Calculated properties

NbWS$_{2}$Te$_{2}$, P$_{\mathrm{S}}$ (next to 2 Nb and 1 W) in a sheet, 1/12 substitution; r2SCAN meta-GGA (remark: doubtful: the cells may differ in a second way, such as a distortion that only some of them made, so their differences needn't come from the stated change); vacuum work function: 5.03 eV
Ni$_{5}$Si, (010) thin film, thickness ≈ 11 Å, Pt substituted for the outermost Ni; DFT (PBEsol); vacuum work function: 5.31 eV
tetragonal TaNiGa(100) (space group No. 107), d$_{slab}$ = 11.4 Å; r2SCAN-L; vacuum work function: 4.13 eV
YbFeGe (space group C2/m), (010) surface, 4.1 Å film; PBEsol+SOC; vacuum work function: 3.62 eV
tetragonal Ti$_{5}$IrGa$_{2}$(100) (space group No. 139), d$_{slab}$ = 4.5 Å; HSE06 hybrid DFT; vacuum work function: 4.67 eV
tetragonal Ir$_{8}$Pt(101) (space group No. 139), d$_{slab}$ = 6.9 Å; HSE06 hybrid DFT; vacuum work function: 5.15 eV
tetragonal Sc$_{2}$PdAg(110) (space group No. 123), d$_{slab}$ = 9.4 Å; DFT (PBEsol); vacuum work function: 3.52 eV
tetragonal Ta$_{4}$WMn$_{5}$(101) (space group No. 123), d$_{slab}$ = 11.8 Å; HSE06 hybrid DFT; vacuum work function: 3.93 eV
Co2Ni (space group I41/amd), (001) surface, 5.2 Å film; BEEF-vdW; vacuum work function: 4.84 eV
tetragonal MgZr$_{2}$Pt(110) (space group No. 99), d$_{slab}$ = 4.7 Å; r2SCAN meta-GGA; vacuum work function: 3.67 eV
hexagonal Ti$_{4}$SnN$_{2}$O(11$\bar{2}$0) (space group No. 187), d$_{slab}$ = 4.6 Å; DFT (PBEsol); vacuum work function: 3.33 eV
Ta3Mo2Rh (space group Cmmm), (010) surface, 6.7 Å film; r2SCAN meta-GGA; vacuum work function: 4.70 eV
AgCo2NiF8 (space group Cmmm), (100) surface, 9.9 Å film; r2SCAN+rVV10 (remark: not the ground state); vacuum work function: 6.50 eV
tetragonal RuGeSi(001) (space group No. 129), d$_{slab}$ = 10.7 Å; mBEEF (remark: doubtful); vacuum work function: 4.95 eV
tetragonal Ti$_{2}$TaNbN$_{4}$(100) (space group No. 139), d$_{slab}$ = 10.8 Å; HSEsol; vacuum work function: 2.93 eV
monoclinic Sr$_{2}$Ag$_{2}$Ge(010) (space group No. 15), d$_{slab}$ = 6.0 Å; r2SCAN meta-GGA; vacuum work function: 2.83 eV
orthorhombic IrGeP(100) (space group No. 31), d$_{slab}$ = 10.1 Å; DFT (PBEsol); vacuum work function: 4.82 eV
hexagonal YIrBi(10$\bar{1}$0) (space group No. 189), d$_{slab}$ = 13.1 Å; MS0; vacuum work function: 3.25 eV
cubic YbIn$_{3}$(111) (space group No. 221), d$_{slab}$ = 10.5 Å; DFT-LDA; vacuum work function: 4.05 eV
rhombohedral RuNi$_{2}$Cu$_{2}$(10$\bar{1}$1) (space group No. 166), d$_{slab}$ = 6.6 Å; DFT (PBEsol); vacuum work function: 4.81 eV
orthorhombic Hf$_{3}$GaN(110) (space group No. 63), d$_{slab}$ = 6.4 Å; HISS; vacuum work function: 3.63 eV
YSI, Br$_{\mathrm{S}}$ in a sheet, 1/12 substitution; DFT-LDA (remark: doubtful); vacuum work function: 4.20 eV
monoclinic NaRuPb$_{2}$O$_{6}$(001) (space group No. 14), d$_{slab}$ = 8.1 Å; r2SCAN meta-GGA (remark: doubtful: the cells may differ in a second way, such as a distortion that only some of them made, so their differences needn't come from the stated change); vacuum work function: 4.55 eV
tetragonal HfMoSi$_{4}$(110) (space group No. 123), d$_{slab}$ = 4.5 Å; DFT-LDA; vacuum work function: 4.64 eV
tetragonal Ta$_{5}$Rh(110) (space group No. 123), d$_{slab}$ = 6.9 Å; DFT (PBEsol); vacuum work function: 4.64 eV
orthorhombic BaCd$_{2}$(110) (space group No. 74), d$_{slab}$ = 11.0 Å; MS0; vacuum work function: 2.85 eV
hexagonal Ca$_{2}$Zn$_{3}$Al(10$\bar{1}$0) (space group No. 194), d$_{slab}$ = 4.8 Å; HSE06 hybrid DFT; vacuum work function: 2.87 eV
orthorhombic OsOCl$_{2}$ (space group No. 71), isolated sheet, thickness of 2 layers; rVV10 (remark: doubtful); vacuum work function: 5.19 eV
orthorhombic ScZr$_{2}$Fe(001) (space group No. 62), d$_{slab}$ = 8.5 Å; DFT (PBEsol); vacuum work function: 3.77 eV
La2Rh2Au (space group P4/mbm), (100) surface, 7.4 Å film; HSE06 hybrid DFT; vacuum work function: 2.49 eV
Ti$_{6}$NiAs$_{2}$, (10$\bar{1}$0) thin film, thickness ≈ 12 Å, indices referred to the ordered cell, Zr substituted for the outermost Ti; HSE06 hybrid DFT (remark: doubtful); vacuum work function: 3.47 eV
tetragonal SrSc$_{4}$Ni$_{5}$(110) (space group No. 123), d$_{slab}$ = 9.0 Å; HSE12; vacuum work function: 3.05 eV